crystal; symmetry; theory; computed band gap [eV]
Cs2S; R-3m; HSE06; 2.95